DFT results

TaBiSr2O6 (No. 25) by rev-vdW-DF2 (remark: doubtful) → CBM effective mass 2.99 m0
gallium telluride, atomically thin sheet by GGA-PBEsol → CBM effective mass 0.27 m0